First-principles data

amorphous Ga37.1Mg3.7O59.3 by r2SCAN+rVV10 (remark: a learned potential made the glass; this method failed its lab check; its conductivities tend to be low) => κ_AF at room temperature 0.911 W m⁻¹ K⁻¹, thermal diffusivity κ/(ρc) at room temperature 0.356 mm²/s